r2SCAN predicts that orthorhombic Y2AsO [Pmmn, No. 59] has a states at the Fermi level of 0.33 per eV per atom.

r2SCAN predicts that hexagonal Y-Cu-Au compound YCuAu [P-6m2, No. 187] (remark: metallic, and in good metals electrons carry most of the heat) has a bulk over shear modulus of 4.58, a longitudinal sound speed of 3.59 km/s, a transverse sound speed of 1.48 km/s, a mean sound speed of 1.67 km/s, a Debye temperature of 184 K and a minimum lattice thermal conductivity of 0.49 W/(m K).

r2SCAN gives tetragonal Ru-Ti-Ga compound Ru2TiGa [P4/mmm, No. 123] a formation energy of -0.66 eV/atom.

r2SCAN gives HfNbPd [P4/nmm] an electrons per atom (filled shells, Hf 5d) of 2.9, a band centre from the Fermi level (filled shells, Hf 5d) of -2.18 eV, an electrons per atom (filled shells, Nb 4d) of 4.3, a band centre from the Fermi level (filled shells, Nb 4d) of -1.67 eV, an electrons per atom (filled shells, Pd 4d) of 9.2 and a band centre from the Fermi level (filled shells, Pd 4d) of -3.46 eV.

HSE06 gives cubic Rb2MgSnCl6 (rubidium magnesium tin chloride) [Fm-3m, No. 225] a calculated least direct gap of 4.22 eV, a calculated band gap with spin-orbit coupling of 3.82 eV and a calculated least direct gap with spin-orbit coupling of 4.18 eV.

r2SCAN predicts that orthorhombic Sr-La-Pd compound Sr2LaPd [Cmcm, No. 63] has an electrons per atom (filled shells, La 5d) of 2.5, a band centre from the Fermi level (filled shells, La 5d) of -1.28 eV, an electrons per atom (filled shells, La 4f) of 0.1, a band centre from the Fermi level (filled shells, La 4f) of -2.34 eV, an electrons per atom (filled shells, Pd 4d) of 9.4 and a band centre from the Fermi level (filled shells, Pd 4d) of -3.34 eV.

r2SCAN gives rhombohedral Ca-Zn compound Ca4Zn3 [R-3m, No. 166] a resistivity times mean free path along worst axis of 29.1 ×10⁻¹⁶ Ω m².

r2SCAN gives SrPd2AsP [I4/mmm] a shear modulus of 36.2 GPa, a Young's modulus of 96.4 GPa, a Poisson ratio of 0.33, a density of 7.03 g/cm³, a hydrostatic bulk modulus of 96.3 GPa and a universal anisotropy index of 0.15.